{"formula": "tetragonal BaMn₉Sn₄", "sg": "I4/mcm", "xc": "GGA-PBE", "cell volume per atom [A^3/atom]": 17.7}
{"formula": "tetragonal Pt₃Ni₃Pb₂", "sg": "P-4m2", "xc": "r²SCAN+rVV10", "remark": "doubtful", "electronic DOS in a window of about ±0.2 eV centered on the Fermi energy [states/eV per atom]": 0.369}